## PbTl<sub>2</sub>GeTe<sub>2</sub>, isolated sheet, two monolayers stacked with a 180° twist, tellurium above tellurium
optB88-vdW results
calculated bandgap: 0.00 eV

## GaInO3 (space group Cm)
LAK results
remark: doubtful: it includes the strain energy of another functional's geometry
E<sub>f</sub>: -2.01 eV atom⁻¹

## Li<sub>4</sub>Ag<sub>2</sub>BiSb (space group No. 115), 2/2 superlattice
r2SCAN results
density: 6.363 g/cm³
average nearest-neighbor distance: 2.879 angstrom
lattice parameter a: 4.726 angstrom
lattice constant c: 13.42 angstrom
average distance from Bi to its 8 nearest neighbors: 2.931 angstrom
average distance from Sb to its 8 nearest neighbors: 2.865 angstrom

## AlGaN<sub>2</sub> (space group No. 156), 3/3 superlattice
PBE0@PBE results
calculated bandgap: 4.61 eV

## TiSnSi<sub>2</sub>Ge<sub>4</sub> (space group No. 17), 2/2 superlattice
LDA results
calculated bandgap: 0.00 eV

## Y<sub>4</sub>AlInN<sub>6</sub> (space group No. 59), 2/2 superlattice
SevenNet-l3i5 (machine-learned potential) results
E<sub>f</sub>: -1.18 eV atom⁻¹

## AlInB<sub>2</sub>Sb<sub>4</sub> (space group No. 115), 2/2 superlattice
PET-MAD-S 1.6 (machine-learned potential) results
E<sub>f</sub>: 0.25 eV atom⁻¹

## ZrTi2VGe4 (space group Pmmm)
PBE results
E<sub>f</sub>: -0.39 eV atom⁻¹

## indium(III) telluride (In<sub>2</sub>Te<sub>3</sub>), isolated sheet, two monolayers stacked with a 180° twist, tellurium above tellurium
PBE+D3(BJ) results
DOS within ~0.2 eV of E<sub>F</sub>: 0.437 states/eV per atom
binding energy per unit area between the two layers: 0.219 J/m^2

## Mg<sub>2</sub>ZnCdTe<sub>4</sub> (space group No. 115), 1/1 superlattice
PBEsol+SOC results
average electron effective mass: 0.11 m_0

## FeCo2Ni (space group P4/mmm)
PBE results
net magnetization: 1.62 Bohr magnetons per atom

## RbLaHfZrO<sub>6</sub> (space group No. 38), 2/2 superlattice
PBEsol results
remark: doubtful: it includes the strain energy of another functional's geometry
E<sub>f</sub>: -3.41 eV atom⁻¹